Computed values

first intermediate for Si-Ge bond breaking with aqueous HF2⁻ as the etching species (SiGe represented by the SiH2(GeH3)-GeH3 cluster), 4 further explicit waters, etchant at 1 mol/L, associative path; at this point: adduct by B3LYP-D4/C-PCM => silicon–germanium separation along the bond to the leaving group 2.540 angstrom, Si–F distance to the incoming group 1.857 angstrom, ∠(new ligand–central atom–leaving group) 177 deg
clean anatase-TiO2(101) slab, F atom (bonded to 2 Ti of the surface) of reacted NF3 (split into NO (with O from the slab, with no bond to the surface) and 3 × F (on Ti)), 0.86 nm⁻² coverage by PBEsol ΔSCF on r²SCAN+rVV10 geometries (remark: not checked against measurements; other products may be lower) => ΔBE(F 1s) vs. F bonded to N in NF3(g) -4.33 eV